First-principles data

## CdSiAs$_{2}$ (P-4m2)
vdW-DF2 results
electronic density of states near the Fermi level (within about 0.2 eV): 0.269 states/eV per atom
average Fermi velocity: 3.101 10⁵ m/s
arithmetic mean of the Voigt and Reuss shear moduli: 17.85 GPa
VRH-averaged elastic modulus E: 47.14 GPa
C$_{11}$: 61.04 GPa
C$_{12}$: 34.30 GPa